Within PBEsol, the band of the O-H stretch of hydrogen-bonded OH bonded to Si (the higher in wavenumber of 2 such; one mode per cell) at the reacting site after the step O-H* + HfCl4 → O-HfCl3* + HCl on α-quartz SiO<sub>2</sub>(10-10) with 7.6 vicinal silanols per nm² (1.3 nm² cell) (remark: such values missed their lab check in r2SCAN+rVV10; the product may have lower forms) is found to have a harmonic wavenumber of 3325 cm-1.

The band of the torsion of OH bonded to Si (mixed with the bend of OH bonded to Hf and Si; one mode per cell) at the reacting site after the step O-H* + HfCl4 → O-HfCl3* + HCl on 4H-SiC(0001) slab with one OH adsorbed on every first-layer Si atom (1.0 nm² cell) was studied in r²SCAN+rVV10 (remark: an idealized termination; the product may have lower forms), where its harmonic wavenumber equals 643 cm-1.

A Hf-on-Zr substitution neighboring a Si-on-Zr substitution (Hf<sub>Zr</sub>–Si<sub>Zr</sub>) in monoclinic ZrO<sub>2</sub> in P2<sub>1</sub>/c (charge 0, C1 symmetry, local vibrational mode: the highest of 3, mainly a stretch of O-Si) was studied in RPBE at r²SCAN's lattice (remark: its lab check passed, but had no case like this; the structure may be metastable in r2SCAN), where its harmonic wavenumber equals 861 cm-1.

Within r²SCAN+rVV10, the band of the antisymmetric Hf-O stretch of OH bonded to two Hf (mixed with the symmetric Hf-O stretch of OH bonded to two Hf; bend of OH bonded to two Hf; 4 modes per cell) on hydroxylated monoclinic HfO2(001), with 7.6 bridging OH per nm² (1.1 nm² cell) (remark: such values missed their lab check in r2SCAN+rVV10; less sure, as it couples to atoms that were held) is found to have a harmonic wavenumber (intensity-weighted mean) of 520 cm-1.

Within HSE06 at r²SCAN's lattice, As on N's site next to B on Ga's site in wurtzite GaN in P63mc (charge +4, C1 symmetry, local vibrational mode: the highest of 5 found about its light atoms, an asymmetric N-B-N stretch) (remark: further local modes may be missing) is found to have a harmonic wavenumber of 1176 cm-1.

Within PBEsol, the band of the Si-N stretch of NH2 bonded to Si (one mode per cell) at the reacting site after the step N-H* + SiMe2(NMe2)2 → N-SiMe(NMe2)2* + CH4 on β-phase Si<sub>3</sub>N<sub>4</sub> (0001) surface with areal densities of 6.0 NH<sub>2</sub>/nm² and 6.0 NH/nm² (1.5 nm² cell) (remark: such values missed their lab check in r2SCAN+rVV10; the product may have lower forms) is found to have a harmonic wavenumber of 836 cm-1.

Within PBEsol, the band of the O-H stretch of weakly hydrogen-bonded OH bonded to two Al (the lower in wavenumber of 2 such; one mode per cell) at the reacting site before the step O-SiMe3* + AlMe3 → O-AlMe2* + SiMe4 (earlier: SiMe3(NMe2) binds at O-H and loses NMe2 as HNMe2) on surface-hydroxylated α-Al<sub>2</sub>O<sub>3</sub>(0001) with bridge-bonded OH at an areal density of 15.3 nm⁻² (1.4 nm² cell) (remark: such values missed their lab check in r2SCAN+rVV10) is found to have a harmonic wavenumber of 3716 cm-1.

Within rev-vdW-DF2, the band of the bend of CH bonded to two C and Co (mixed with the C-C stretch of CH bonded to two C and Co; the 3rd highest in wavenumber of 6 such; 2 modes per cell) at the reacting site after the step CoCp(CO)2 → Co(C5H5)(CO)* + CO* on bare Mo(110) surface (1.1 nm² cell) (remark: such values missed their lab check in r2SCAN+rVV10; the product may have lower forms) is found to have a harmonic wavenumber (intensity-weighted mean) of 1034 cm-1.

Within HSE06, a substitutional C dopant neighboring a substitutional N dopant (C<sub>Ge</sub>–N<sub>Ge</sub>) in Ge (at the measured lattice, charge -3, C1 symmetry, local vibrational mode: the 3rd highest of 5, mainly a stretch of Ge-N) is found to have a harmonic wavenumber (64-site cell, one k-point) of 530 cm-1.

Within r²SCAN+rVV10, the band of the symmetric Ge-Si stretch of SiH2 bonded to two Ge (one mode per cell) at the reacting site before the step SiH2* → Si* + H2(g) (bridging the two atoms of one dimer (Ge and Ge)) on otherwise H-covered Si(001)-2×1, with its top layer of Ge (2.4 nm² cell) is found to have a harmonic wavenumber of 398 cm-1 and a harmonic wavenumber with D in place of H of 387 cm-1.

Within rev-vdW-DF2, the band of the symmetric Ru-Ti stretch of Ti bonded to two Cl and four Ru (mixed with the symmetric Ti-Cl stretch of Cl bonded to Ru and Ti; one mode per cell) at the reacting site before the step TiCl2* → TiCl* + Cl* (earlier: TiCl4 dissociates at its bond to Cl, then the fragment gives Cl to the face) on bare Ru(0001) surface (1.0 nm² cell) (remark: such values missed their lab check in r2SCAN+rVV10) is found to have a harmonic wavenumber of 308 cm-1.

Within rev-vdW-DF2, the band of the rock of CH3 bonded to Si (the 3rd highest in wavenumber of 3 such; one mode per cell) at the reacting site before the step Cl* + SiMe3* → SiMe3Cl (earlier: SiMe3Cl dissociates at its bond to Cl) on bare Ir(111) (1.0 nm² cell) (remark: such values missed their lab check in r2SCAN+rVV10) is found to have a harmonic wavenumber of 651 cm-1.

The band of the As-S stretch of S bonded to As and two Ga (one mode per cell) on GaAs(100)-(2×2), ending in As-S pairs (1.3 nm² cell) was studied in PBEsol, where its harmonic wavenumber equals 304 cm-1.